OH-terminated α-cristobalite SiO₂(101) bearing 4.9 single Si–OH groups per square nanometer, N atom (in C4H12N2Sn; bonded to 2 C and Sn) of the adsorbed product of the step O-Sn(NMe2)3* + H → O-Sn(NMe2)2* + HNMe2 (earlier: Sn(NMe2)4 binds at O-H and loses NMe2 as HNMe2), adsorbed at a surface density of 0.61 × 10¹⁴ per cm² / HSE06 ΔSCF on r²SCAN+rVV10 geometries (remark: its lab check passed, but had no case like this; the product may have lower forms; about the mean of a spin-split line) / N 1s XPS peak position on a binding-energy scale zeroed at the adsorbate-free surface's vacuum level and calibrated with one measured line 403.57 eV
amorphous Si3N4 with 4.3 NH2 and 4.3 NH per nm², surface N atom (bonded to H and 2 Si, and to Si of the adsorbate; 1.0 Å below the adsorbate-free surface's top heavy atom) beside intact adsorbed SiH2I2, coverage 0.86 per nm² / r²SCAN ΔSCF on r²SCAN+rVV10 geometries (remark: its lab check passed, but had no case like this; one small patch, and a learned potential made the glass; the surface is metastable, as it has a lower form; partly dissociated, with a bond stretched by over 18%) / N 1s XPS peak position on a binding-energy scale zeroed at the adsorbate-free surface's vacuum level and calibrated with one measured line 402.49 eV / binding energy offset of the nitrogen 1s photoemission peak from the substrate's own peak 1.47 eV / initial-state N 1s chemical shift referenced to the substrate signal 1.42 eV / screening component of the substrate-referenced nitrogen 1s binding-energy shift 0.05 eV
F/a-Al₂O₃ at 7.2 F atoms nm⁻², N atom (bonded to N) of intact adsorbed N2O, adsorbed at a surface density of 0.90 × 10¹⁴ per cm² / r²SCAN ΔSCF on r²SCAN+rVV10 geometries (remark: its lab check passed, but had no case like this; one small patch, and a learned potential made the glass; the surface is metastable, as it has a lower form; less sure, as electrons probably drifted into a level that the hole pulls down) / N 1s XPS peak position on a binding-energy scale zeroed at the adsorbate-free surface's vacuum level and calibrated with one measured line 409.41 eV
bare, unpassivated (101̄0) AlN, surface N atom (bonded to 3 Al, and to Mg of the adsorbate; 0.1 Å above the adsorbate-free surface's top heavy atom; one of 2 alike) beside intact adsorbed MgCp2, adsorbed at a surface density of 1.08 × 10¹⁴ per cm² / r²SCAN ΔSCF on r²SCAN+rVV10 geometries (remark: its lab check passed, but had no case like this; partly dissociated, with a bond stretched by over 18%) / N 1s XPS peak position on a binding-energy scale zeroed at the adsorbate-free surface's vacuum level and calibrated with one measured line 400.81 eV / binding energy offset of the nitrogen 1s photoemission peak from the substrate's own peak -0.30 eV / initial-state N 1s chemical shift referenced to the substrate signal -0.29 eV / screening component of the substrate-referenced nitrogen 1s binding-energy shift -0.01 eV
Ru(0001), with a quarter layer of O in hcp hollows (2×2), N atom (bonded to 3 Si) of intact adsorbed trisilylamine, coverage 0.99 per nm² / r²SCAN ΔSCF on r²SCAN+rVV10 geometries (remark: its lab check passed, but had no case like this; at best metastable, as a reacted form is lower) / N 1s binding energy (referenced to the Fermi level, calibrated to one measured line) 397.94 eV